{"formula": "GeBiSbTe₄", "case": "2D slab, under an in-plane biaxial strain of +2.4%", "xc": "HLE17", "remark": "doubtful", "ionisation energy [eV]": 6.60}